compound & space group & case & method & cutoff frequency for 50% of the phonon heat transport in 100 nm grains [cm^-1] & cutoff frequency for 90% of the phonon heat transport in 100 nm grains [cm^-1] \\
\hline
MgMnB2O5 & P-1 & at 600 K & r²SCAN+U & 92 & 348 \\
Li3SrMnN3 & R-3 & at 300 K & r²SCAN & 75 & 212 \\
TaS$_4$ & C2/c & temp. 600 K & r²SCAN+rVV10 & 50 & 111 \\
Ag$_2$ScAlTe$_4$ & I-4 & temp. 300 K & r²SCAN+rVV10 & 30 & 83 \\
BeP2O6 & P21/c & at 600 K & r²SCAN & 144 & 713 \\
orthorhombic SmF$_3$ & - & temp. 600 K & r²SCAN & 73 & 204 \\
SrSm2Al2O7 & I4/mmm & at 600 K & r²SCAN & 152 & 531 \\
beta-MnO$_2$ & - & temp. 600 K & r²SCAN+U & 192 & 371 \\